Simulation summary

## Hf$_{3}$ScBi$_{2}$As$_{2}$ in #156
PET-OMAD-S (machine-learned potential) results
lowest optical-branch frequency at the BZ center (negative for an imaginary mode): 61.56 1/cm